Simulation summary

Within DFT (r2SCAN), CsMg2Zn2P3 (space group Pmmm, no. 47) is found to have a mean Bader charge (Cs) of 0.78 e, a mean Bader charge (Mg) of 1.63 e, a mean Bader charge (Zn) of 0.49 e and a mean Bader charge (P) of -1.68 e.